Formula; Symmetry; Case; Functional; Remark; Result
hexagonal IrAl3; #194; cleavage fracture on (11-20) planes, Na3As-type structure, cut between atomic planes 2.13 Å apart, with Ir and Al outermost on both sides; r²SCAN; -; "decohesion stress at 1.05 Å opening without atomic relaxation 16.8 GPa; decohesion stress at 1.4 Å opening without atomic relaxation 8.98 GPa; decohesion stress at 1.9 Å opening without atomic relaxation 3.94 GPa; decohesion stress at 2.6 Å opening without atomic relaxation 1.52 GPa; decohesion stress at 3.6 Å opening without atomic relaxation 0.45 GPa"
rhombohedral GeTe; #160; cleavage fracture on (0001) planes, polar rhombohedral structure, cut between atomic planes 2.24 Å apart, with Ge outermost on one side and Te on the other; r²SCAN; -; "decohesion stress at 1.05 Å opening without atomic relaxation 2.48 GPa; decohesion stress at 1.4 Å opening without atomic relaxation 2.09 GPa; decohesion stress at 1.9 Å opening without atomic relaxation 1.46 GPa; decohesion stress at 2.6 Å opening without atomic relaxation 0.66 GPa; decohesion stress at 3.6 Å opening without atomic relaxation 0.19 GPa"
hexagonal AlN; #186; cleavage fracture on (11-22) planes, wurtzite structure, a corrugated cut whose sides interlock by 0.31 Å, with Al outermost on one side and N on the other; r²SCAN; this cut was chosen for its relaxed work, and a flat one may break fewer bonds; "decohesion stress at 0.15 Å opening without atomic relaxation 28.8 GPa; decohesion stress at 0.3 Å opening without atomic relaxation 46.7 GPa; decohesion stress at 0.45 Å opening without atomic relaxation 56.4 GPa; decohesion stress at 0.6 Å opening without atomic relaxation 60.0 GPa; decohesion stress at 0.64 Å opening without atomic relaxation 60.2 GPa; decohesion stress at 0.8 Å opening without atomic relaxation 58.4 GPa"